Relaxed structures from a DFT study of the etch step CH2F2(g) → CH2F (on 1 P) + F (on 1 In) (CH2F2 breaking its C-F bond) on bare InP(110)

They can include metastable forms and reference structures, such as a clean host or a free molecule. Learned potentials proposed many of the starting structures, and made any amorphous part.

A slab (CF2H2In30P30), relaxed in r2SCAN+rVV10 with the first 24 atoms held:
65
Lattice="12.4857 0 0 0 11.7716 0 0 0 25" pbc="T T F"
P 2.082 1.655 6
P 6.243 1.657 6.001
P 10.404 1.655 6
P 2.081 7.543 6.002
P 6.243 7.545 6.001
P 10.405 7.543 6.002
In 0 0.414 6.651
In 4.163 0.413 6.651
In 8.323 0.413 6.651
In 0 6.3 6.651
In 4.162 6.301 6.651
In 8.323 6.301 6.651
In 2.083 2.927 8.23
In 6.243 2.928 8.231
In 10.403 2.927 8.23
In 2.08 8.813 8.234
In 6.243 8.815 8.232
In 10.406 8.813 8.234
P 0 4.403 8.308
P 4.162 4.407 8.311
P 8.323 4.407 8.311
P 0 10.293 8.313
P 4.161 10.292 8.313
P 8.325 10.292 8.313
In 0.002 0.005 10.394
In 4.164 0.004 10.4
In 8.325 0.006 10.395
P 2.081 1.502 10.383
P 6.245 1.503 10.386
P 10.407 1.503 10.388
In 4.16 5.903 10.382
In 8.323 5.901 10.386
In 12.482 5.901 10.383
P 2.079 7.399 10.396
P 6.242 7.399 10.392
P 10.403 7.401 10.393
P 4.158 4.386 12.438
In 2.069 2.923 12.534
In 6.244 2.917 12.545
In 10.405 2.924 12.543
P 8.324 4.398 12.452
P 12.481 4.41 12.457
In 6.239 8.819 12.549
P 0.005 10.294 12.482
P 4.165 10.306 12.491
P 8.323 10.294 12.483
In 2.092 8.821 12.555
In 10.407 8.819 12.552
In -0.001 0.427 14.134
In 8.307 0.421 14.145
In 0.006 6.294 14.125
In 4.164 6.263 14.096
In 8.349 6.28 14.114
In 4.148 0.404 14.197
P 2.066 1.69 14.768
P 6.237 1.678 14.781
P 10.397 1.661 14.778
P 2.1 7.521 14.776
P 6.249 7.494 14.752
P 10.413 7.537 14.782
F 3.744 10.77 16.281
H 4.572 8.947 16.486
F 5.841 10.443 16.879
C 4.601 9.92 16.976
H 4.278 9.926 18.017

A slab (CF2H2In30P30), relaxed in r2SCAN+rVV10 with the first 24 atoms held:
65
Lattice="12.4857 0 0 0 11.7716 0 0 0 25" pbc="T T F"
P 2.082 1.655 6
P 6.243 1.657 6.001
P 10.404 1.655 6
P 2.081 7.543 6.002
P 6.243 7.545 6.001
P 10.405 7.543 6.002
In 0 0.414 6.651
In 4.163 0.413 6.651
In 8.323 0.413 6.651
In 0 6.3 6.651
In 4.162 6.301 6.651
In 8.323 6.301 6.651
In 2.083 2.927 8.23
In 6.243 2.928 8.231
In 10.403 2.927 8.23
In 2.08 8.813 8.234
In 6.243 8.815 8.232
In 10.406 8.813 8.234
P 0 4.403 8.308
P 4.162 4.407 8.311
P 8.323 4.407 8.311
P 0 10.293 8.313
P 4.161 10.292 8.313
P 8.325 10.292 8.313
In 0.001 0.01 10.393
In 4.161 0.012 10.389
In 8.322 0.011 10.391
P 2.08 1.509 10.387
P 6.243 1.51 10.392
P 10.405 1.508 10.39
In 0 5.897 10.384
In 4.162 5.895 10.389
In 8.323 5.895 10.39
P 2.081 7.394 10.394
P 6.243 7.394 10.39
P 10.404 7.394 10.39
In 2.077 2.923 12.547
In 10.407 2.931 12.544
P 0 4.409 12.461
P 4.163 4.395 12.462
P 8.319 4.401 12.467
In 6.234 8.823 12.539
In 10.408 8.816 12.545
P 0.003 10.294 12.476
P 4.16 10.305 12.463
P 8.325 10.29 12.471
In 6.242 2.913 12.562
In 2.089 8.82 12.55
In 0.007 0.423 14.133
In 8.33 0.42 14.125
In 0.001 6.298 14.126
In 4.154 6.287 14.115
In 8.335 6.295 14.122
In 4.151 0.382 14.182
P 6.245 1.643 14.791
P 2.079 1.673 14.777
P 10.407 1.662 14.777
P 2.084 7.537 14.781
P 6.241 7.525 14.761
P 10.407 7.543 14.78
F 3.981 10.497 16.051
H 5.872 10.16 16.657
C 4.859 10.075 17.048
H 4.567 9.06 17.31
F 4.691 10.9 18.099
